Calculated properties

We ran DFT (r2SCAN) on a (213)-oriented surface of Mo5GeB2 (space group I4/mcm, #140) and found that its specific surface energy is 2.66 J/m^2. In experiments on InP (F-43m), the surface energy is 0.86 J/m² ((110) face, fracture surface energy). We ran r2SCAN+rVV10 on a (11-20)-oriented surface of WZ indium monophosphide and found that its specific surface energy is 0.77 J/m^2.